Simulation summary

the product complex of the gas-phase protonolysis Sb(N(CH3)2)3 + CH3OH → Sb(N(CH3)2)2(CH3O) + HN(CH3)2 (2S+1 = 1) was studied in ωB97X-D3(BJ), where its Sb–N distance (bond broken in the reaction) equals 2.67 Å, its Sb-N MBO (bond broken on reaction) equals 0.16, its H–O distance (bond broken in the reaction) equals 2.57 Å, its H-O MBO (bond broken on reaction) equals 0.00, its d(Sb–O) for the bond formed by the reaction equals 1.99 Å and its Sb-O MBO (bond formed on reaction) equals 0.79.